Calculated properties

crystal	system	method	remark	film energy relative to the polar orthorhombic phase (Pca2_1) film [meV per formula unit]
non-polar orthorhombic HfO2 (space group Pbcn)	-2% biaxial strain relative to the polar phase's (001) plane, lowest-energy orientation for this phase	HSE06 on r²SCAN+rVV10 geometries	not checked against measurements	-47.5